Calculated properties

- aqueous cleavage of the Si-O bond of Si(OH)3-OAs(OH)2 (a cluster model of arsenic-doped oxide) by F⁻, 3 further explicit waters, etchant at 1 mol/L, associative path: ωB97M-V/C-PCM//B3LYP-D4 (remark: this method missed its lab check) Gibbs energy barrier at 25 °C (largest rise from the reactants or any minimum reached first) 36.0 kJ/mol, log10 of the Eyring rate per bond in s⁻¹ (25 °C, 1 mol/L of etchant) 6.5
- aqueous silicon nitride etch step in which water breaks the Si-N bond of the model cluster Si(NH2)2F-NHSiH3 with the help of ethylene diamine, 3 further explicit waters, etchant at 1 mol/L, an alternative to the lowest path found, associative path: PBE0-D3(BJ)/SMD//B3LYP-D4 (remark: this method missed its lab check; ωB97M-V's Si-N barriers are far below those from measured etch rates) Gibbs energy barrier at 25 °C (largest rise from the reactants or any minimum reached first) 59.3 kJ/mol
- H3PO4-induced splitting of SiF3-OSi(OH)3 (SiO2 model cluster) at its Si–O bond under aqueous conditions, 3 further explicit waters, etchant at 1 mol/L, an alternative to the lowest path found, associative path: LC-ωPBE-D3(BJ)/SMD//B3LYP-D4 (remark: this method missed its lab check) Gibbs energy barrier at 25 °C (largest rise from the reactants or any minimum reached first) 63.5 kJ/mol
- the aqueous cleavage of the Si-O bond of Si(OH)2F-OSi(OH)3 (a cluster model of SiO2) by HF with acetic acid, 3 further explicit waters, etchant at 1 mol/L, its parts already together, an alternative to the lowest path found, associative path: ωB97M-V/SMD//B3LYP-D4 (remark: this method missed its lab check) Gibbs energy barrier at 25 °C (largest rise from the reactants or any minimum reached first) 46.8 kJ/mol
- aqueous oxidation of the Si-Si bond of Si(OSiH3)(SiH3)(OH)-SiH3 (a cluster model of silicon with oxygen) by HO2⁻, 3 further explicit waters, etchant at 1 mol/L, multistep oxidation: r²SCAN-D4/SMD//B3LYP-D4 (remark: this method missed its lab check) Gibbs energy barrier at 25 °C (largest rise from the reactants or any minimum reached first) 32.1 kJ/mol, log10 of the Eyring rate per bond in s⁻¹ (25 °C, 1 mol/L of etchant) 7.2
- reaction of the F⁻ anion with the silicon nitride model compound Si(OH)3-NH2 to break the Si–N bond under aqueous conditions, 4 further explicit waters, etchant at 1 mol/L, associative path: PBE0-D3(BJ)/SMD//B3LYP-D4 (remark: this method missed its lab check; ωB97M-V's Si-N barriers are far below those from measured etch rates) Gibbs energy barrier at 25 °C (largest rise from the reactants or any minimum reached first) 43.6 kJ/mol, log10 of the Eyring rate per bond in s⁻¹ (25 °C, 1 mol/L of etchant) 5.2
- the aqueous cleavage of the Si-N bond of SiH2(NH2)-NHSiH3 (a cluster model of hydrogen-rich nitride or polysilazane) by F⁻, 3 further explicit waters, etchant at 1 mol/L, an alternative to the lowest path found, associative path: ωB97M-V/SMD//B3LYP-D4 (remark: this method missed its lab check; rough, as a constrained structure stands in for a saddle; ωB97M-V's Si-N barriers are far below those from measured etch rates) Gibbs energy barrier at 25 °C (largest rise from the reactants or any minimum reached first) 69.5 kJ/mol
- aqueous cleavage of the Si-C bond of Si(OH)3-CH2OH (a cluster model of a low-k film, as made or after a plasma) by HF2⁻, 3 further explicit waters, etchant at 1 mol/L, associative path: r²SCAN-D4/SMD//B3LYP-D4 (remark: this method missed its lab check; B3LYP-D4 and ωB97M-V disagree, so the saddle may be misplaced) Gibbs energy barrier at 25 °C (largest rise from the reactants or any minimum reached first) 121.8 kJ/mol, log10 of the Eyring rate per bond in s⁻¹ (25 °C, 1 mol/L of etchant) -8.5
- wet-etch reaction in which HF in water breaks the Si-Si bond of silicon modeled as a Si(SiH3)2(OH)-SiH3 cluster, 4 further explicit waters, etchant at 1 mol/L, associative path: r²SCAN-D4/SMD//B3LYP-D4 (remark: this method missed its lab check) Gibbs energy barrier at 25 °C (largest rise from the reactants or any minimum reached first) 90.7 kJ/mol, log10 of the Eyring rate per bond in s⁻¹ (25 °C, 1 mol/L of etchant) -3.1
- the aqueous oxidation of the Ge-Ge bond of Ge(GeH3)F2-GeH3 (a cluster model of germanium) by HO2⁻, 3 further explicit waters, etchant at 1 mol/L, multistep oxidation: ωB97M-V/SMD//B3LYP-D4 (remark: this method missed its lab check; probably too high, as this functional overestimates saddles with a long O-O bond; ωB97M-V's barriers for Ge and SiGe are far above those from measured etch rates) Gibbs energy barrier at 25 °C (largest rise from the reactants or any minimum reached first, even off the path) 87.3 kJ/mol, log10 of the Eyring rate per bond in s⁻¹ (25 °C, 1 mol/L of etchant) -2.5, log10 of the second-order Eyring rate constant per bond in L mol⁻¹ s⁻¹ (25 °C, dilute limit) 2.8
- the aqueous cleavage of the Si-N bond of Si(NH2)2(OH)-NHSiH3 (a cluster model of silicon nitride) by two HF, 3 further explicit waters, etchant at 1 mol/L, its parts already together, associative path: r²SCAN-D4/SMD//B3LYP-D4 (remark: this method missed its lab check; probably overstates the barrier, as another protonated group would leave first; ωB97M-V's Si-N barriers are far below those from measured etch rates) Gibbs energy barrier at 25 °C (largest rise from the reactants or any minimum reached first) 50.4 kJ/mol, log10 of the Eyring rate per bond in s⁻¹ (25 °C, 1 mol/L of preassociated etchant) 4.0
- hydrolytic cleavage of the silicon–oxygen bond of the SiO2 model compound Si(OH)3-OSi(OH)3 by H2O in an aqueous medium, no further explicit waters, etchant at 1 mol/L, associative path: PBE0-D3(BJ)/SMD//B3LYP-D4 (remark: this method missed its lab check) Gibbs energy barrier at 25 °C (largest rise from the reactants or any minimum reached first) 134.2 kJ/mol, log10 of the Eyring rate per bond in s⁻¹ (25 °C, in pure water) -10.7
- Si–O bond cleavage by aqueous HF2⁻ at Si(OH)2-O in the Si(OH)2O(SiH2O)2 ring (a cluster model of strained SiO2), 3 further explicit waters, etchant at 1 mol/L, associative path: LC-ωPBE-D3(BJ)/SMD//B3LYP-D4 (remark: this method missed its lab check) Gibbs energy barrier at 25 °C (largest rise from the reactants or any minimum reached first) 48.9 kJ/mol, log10 of the Eyring rate per bond in s⁻¹ (25 °C, 1 mol/L of etchant) 4.2
- the aqueous cleavage of the Ta-N bond of TaO(OH)2-NHTaO(OH)2 (a cluster model of the oxidised surface of a nitride of Ta) by HF with H3O⁺, 3 further explicit waters, etchant at 1 mol/L, its parts already together, a path on which the metal first binds the new group: ωB97M-V/SMD//B3LYP-D4 (remark: this method missed its lab check; the metal has fewer neighbors than in many solids, so may react far more easily than its film; the metal may hold too few waters; ωB97M-V's barriers on metals are below measured ones; forms with a further bridge, which can be much lower, were left out) Gibbs energy barrier at 25 °C (largest rise from the reactants or any minimum reached first) 54.6 kJ/mol, log10 of the Eyring rate per bond in s⁻¹ (25 °C, 1 mol/L of preassociated etchant) 3.2
- the aqueous oxidation of the Ge-Sn bond of GeH2(OH)-SnH3 (a cluster model of GeSn) by HO2⁻, 3 further explicit waters, etchant at 1 mol/L, an alternative to the lowest path found, multistep oxidation: ωB97M-V/C-PCM//B3LYP-D4 (remark: this method missed its lab check; rough, as a constrained structure stands in for a saddle) Gibbs energy barrier at 25 °C (largest rise from the reactants or any minimum reached first) 59.0 kJ/mol
- aqueous cleavage of the Si-As bond of Si(OH)3-AsH2 (a cluster model of arsenic-doped silicon) by HF2⁻, 3 further explicit waters, etchant at 1 mol/L, associative path: r²SCAN-D4/SMD//B3LYP-D4 (remark: this method missed its lab check) Gibbs energy barrier at 25 °C (largest rise from the reactants or any minimum reached first) 60.0 kJ/mol, log10 of the Eyring rate per bond in s⁻¹ (25 °C, 1 mol/L of etchant) 2.3